DFT-PBEsol predicts that magnesium lutetium hafnium oxide (MgLu2HfO6) [R-3] has a calculated minimum direct band gap of 4.329 eV.
DD-RSH-CAM predicts that 2-MnP4 [P-1] (+1% biaxial strain in the (010) plane) has a calculated minimum direct band gap of 2.116 eV. In the lab, unstrained MnP4 (monoclinic 8-layer (8L), C2/c) shows a band gap of 0.28 eV (single crystal, thermal gap, twice the resistivity activation energy, resistivity vs temperature).
ωB97X predicts that rubidium calcium chloride (RbCa2Cl5) [Immm] (under an applied pressure of 1.5 GPa) has a calculated minimum direct band gap of 11.28 eV.
r²SCAN+D3(BJ) gives BaSnSeO6 [P312] a calculated minimum direct band gap of 3.163 eV.